crystal & space group & functional & result \\
\hline
Ba5Sb4Te3 & C2/m & r2SCAN+rVV10 & bulk modulus 31 GPa \\
ordered Ba0.5Sr0.5Cu2Te2 & P2_1/m, no. 11 & DFT-r2SCAN & density 6.51 g/cm³; energy above competing phases 48 meV/atom; cohesive energy 3.68 eV/atom \\